Simulation summary

According to SevenNet-l3i5 (machine-learned potential), Cu3S2Se (space group P-6m2) has a ΔE_f of -0.17 eV/atom.
According to LDA, Au2Pb (space group Fd-3m) (+3.6% biaxial strain in the (110) plane, other dimensions held) (remark: without LO-TO splitting) has a highest optical phonon frequency at Γ of 180 cm-1.
At the PBEsol level, B20 ruthenium monosilicide (remark: without LO-TO splitting) shows a highest optical phonon frequency at Γ of 447 cm-1.
At the PBE+D3(BJ) level, VSnS4 (space group P3m1) (-1% biaxial strain in the (0001) plane) shows a largest single-site spin moment (m_max) of 1.095 μB, an elastic strain energy of 2.231 meV atom⁻¹ and a direction-averaged in-plane stress σ_ip (positive for tension) of -1.722 GPa.
According to PBE, BaSrHf2O6 (space group P4/mmm) (-1% uniaxial strain along [001]) has an elastic strain energy of 1.487 meV atom⁻¹ and a uniaxial stress σ (positive in tension) of -3.137 GPa.
At the PBEsol level, Nb2InC MAX phase (space group P63/mmc) shows a D(E) averaged from about 0.2 eV below to about 0.2 eV above E_F of 0.436 states/eV per atom.
According to PET-OMat-S (machine-learned potential), MnFeNi6 (space group P4/mmm) (+0.5% biaxial strain in the (001) plane) has an elastic strain energy of 0.383 meV atom⁻¹ and a direction-averaged in-plane stress σ_ip (positive for tension) of 1.090 GPa.
According to PBE, perovskite rubidium manganese fluoride (space group Pm-3m) (+2.4% biaxial strain in the (001) plane) has a total magnetic moment per atom of 0.00 μB per atom.
According to rev-vdW-DF2, WMoTe4 (space group P-6m2) has an electron band mass of 0.46 m0.
According to PBEsol, ReWMo2O12 (space group I4mm) has an a of 7.517 Å, a c of 7.768 Å, a mass density of 5.705 g/cm3, a mean nearest-neighbour (NN) spacing of 1.821 Å, a shortest O–neighbor distance in the first coordination shell of 1.744 Å and a longest O–X distance (X = first-shell neighbor) of 1.912 Å.
According to r2SCAN, Cs2KAsI6 (space group Fm-3m) has a mass density of 3.991 g/cm3, a mean nearest-neighbour (NN) spacing of 3.213 Å, an a of 12.38 Å and a mean distance between the arsenic site and the 6 closest atoms of 2.862 Å.
According to LDA, W3MoTe8 (space group Imm2) (remark: doubtful: it includes the strain energy of another functional's geometry) has a ΔE_f of -0.09 eV/atom.
According to PBE, Na2InCrO4 (space group C2/m) (+1.5% biaxial strain in the (001) plane) has a longest Cr–X distance (X = first-shell neighbor) of 2.088 Å and a perpendicular strain ε_⊥ along the (001) normal of -0.789 %.
According to SCAN, Cd7SeSTe5 (space group Cm) (remark: doubtful: it includes the strain energy of another functional's geometry) has a ΔE_f of -0.54 eV/atom.
According to r2SCAN, a sheet of Bi2Te3 (+0.75% biaxial strain in its plane) has an elastic strain energy of 0.871 meV atom⁻¹ and an avg. in-plane σ_2D (tension > 0) of 0.545 N/m.
At the optB86b-vdW level, titanium monosilicide (space group Cmmm) (+0.5% biaxial strain in the (010) plane) shows a D(E) averaged from about 0.2 eV below to about 0.2 eV above E_F of 0.553 states/eV per atom, an average Fermi velocity of 4.346 10⁵ m/s, an elastic strain energy of 0.230 meV atom⁻¹ and a direction-averaged in-plane stress σ_ip (positive for tension) of 0.905 GPa.